{"compound": "an isolated pair of neutral Ca and Mn atoms", "system": "lowest electronic state found, relative to the separate atoms", "method": "scalar-relativistic Hartree-Fock", "remark": "not checked against measurements", "interaction energy (0.2 Å apart) [eV]": 9491.1, "interaction energy (0.25 Å apart) [eV]": 5924.3, "interaction energy (0.3 Å apart) [eV]": 3848.9, "interaction energy (0.35 Å apart) [eV]": 2578.4, "interaction energy (0.4 Å apart) [eV]": 1794.7, "interaction energy (0.45 Å apart) [eV]": 1298.1}
{"compound": "pair of neutral Ga and Pd atoms in vacuum", "system": "lowest electronic state found, relative to the separated-atom limit", "method": "scalar-relativistic PBE0", "remark": "not checked against measurements", "interaction energy (1.3 Å apart) [eV]": 36.80, "interaction energy (1.4 Å apart) [eV]": 21.88, "interaction energy (1.5 Å apart) [eV]": 12.48, "interaction energy (1.6 Å apart) [eV]": 6.539, "interaction energy (1.8 Å apart) [eV]": 0.462, "interaction energy (2 Å apart) [eV]": -1.772}
{"compound": "pair of neutral Br and I atoms in vacuum", "system": "lowest electronic state found, relative to the separated-atom limit", "method": "scalar-relativistic MP2", "remark": "not checked against measurements", "interaction energy (0.35 Å apart) [eV]": 7427.5, "interaction energy (0.8 Å apart) [eV]": 565.0, "interaction energy (0.9 Å apart) [eV]": 351.7, "interaction energy (1 Å apart) [eV]": 227.5, "interaction energy (1.1 Å apart) [eV]": 151.7, "interaction energy (1.2 Å apart) [eV]": 102.5}
{"compound": "pair of neutral Cr and Sr atoms in vacuum", "system": "lowest electronic state found, relative to the separated-atom limit", "method": "scalar-relativistic CCSD(T)", "remark": "not checked against measurements; less sure, as one determinant describes the pair poorly", "interaction energy (1.5 Å apart) [eV]": 14.75, "interaction energy (1.8 Å apart) [eV]": 5.345}
{"compound": "an isolated pair of neutral Na and Ni atoms", "system": "lowest electronic state found, relative to the separate atoms", "method": "scalar-relativistic CCSD(T)", "remark": "not checked against measurements", "interaction energy (0.15 Å apart) [eV]": 10419.3, "interaction energy (0.2 Å apart) [eV]": 5932.5, "interaction energy (0.25 Å apart) [eV]": 3755.1, "interaction energy (0.3 Å apart) [eV]": 2512.7, "interaction energy (0.35 Å apart) [eV]": 1685.0, "interaction energy (0.4 Å apart) [eV]": 1160.1}
{"compound": "an isolated pair of neutral Li and Cu atoms", "system": "lowest electronic state found, relative to the separate atoms", "method": "scalar-relativistic LDA", "remark": "not checked against measurements", "interaction energy (0.7 Å apart) [eV]": 62.29, "interaction energy (0.8 Å apart) [eV]": 36.11, "interaction energy (0.9 Å apart) [eV]": 21.16, "interaction energy (1 Å apart) [eV]": 12.54, "interaction energy (1.1 Å apart) [eV]": 7.413, "interaction energy (1.2 Å apart) [eV]": 4.220}
{"compound": "an isolated pair of neutral Li and F atoms", "system": "lowest electronic state found, relative to the separate atoms", "method": "scalar-relativistic LDA", "remark": "not checked against measurements", "interaction energy (0.05 Å apart) [eV]": 5699.0, "interaction energy (0.07 Å apart) [eV]": 3666.2, "interaction energy (0.1 Å apart) [eV]": 2220.9, "interaction energy (0.125 Å apart) [eV]": 1580.6, "interaction energy (0.15 Å apart) [eV]": 1170.4, "interaction energy (0.2 Å apart) [eV]": 688.7}
{"compound": "pair of neutral Kr and Sr atoms in vacuum", "system": "lowest electronic state found, relative to the separated-atom limit", "method": "scalar-relativistic CCSD(T)", "remark": "not checked against measurements", "interaction energy (4 Å apart) [eV]": 0.053}
{"compound": "pair of neutral Sr and Ba atoms in vacuum", "system": "lowest electronic state found, relative to the separated-atom limit", "method": "scalar-relativistic ωB97M-V", "remark": "not checked against measurements", "interaction energy (0.8 Å apart) [eV]": 625.8, "interaction energy (0.9 Å apart) [eV]": 406.6, "interaction energy (1 Å apart) [eV]": 276.4, "interaction energy (1.1 Å apart) [eV]": 192.7, "interaction energy (1.2 Å apart) [eV]": 136.0, "interaction energy (1.3 Å apart) [eV]": 97.27}
{"compound": "an isolated pair of neutral Na and Hf atoms", "system": "lowest electronic state found, relative to the separate atoms", "method": "scalar-relativistic LDA", "remark": "not checked against measurements; lacks spin-orbit coupling, which matters here", "interaction energy (2.6 Å apart) [eV]": -0.410, "interaction energy (2.8 Å apart) [eV]": -0.624}
{"compound": "pair of neutral Li and Pb atoms in vacuum", "system": "lowest electronic state found, relative to the separated-atom limit", "method": "scalar-relativistic MP2", "remark": "not checked against measurements", "interaction energy (0.4 Å apart) [eV]": 797.2, "interaction energy (0.45 Å apart) [eV]": 578.0, "interaction energy (0.5 Å apart) [eV]": 429.8, "interaction energy (0.6 Å apart) [eV]": 253.4}
{"compound": "pair of neutral Cr and Pt atoms in vacuum", "system": "lowest electronic state found, relative to the separated-atom limit", "method": "scalar-relativistic r²SCAN", "remark": "not checked against measurements; lacks spin-orbit coupling, which matters here", "interaction energy (1 Å apart) [eV]": 144.2, "interaction energy (1.1 Å apart) [eV]": 87.38, "interaction energy (1.2 Å apart) [eV]": 53.00, "interaction energy (1.3 Å apart) [eV]": 31.77, "interaction energy (1.4 Å apart) [eV]": 18.64, "interaction energy (1.5 Å apart) [eV]": 10.14}